{"compound": "a-Se68Sb17S15", "method": "r2SCAN+rVV10", "average CN": 2.180, "formation energy [eV/atom]": -0.020}
{"compound": "a-Se49S30Sb16Te5", "method": "r2SCAN+rVV10", "average CN": 2.185, "formation energy [eV/atom]": -0.011}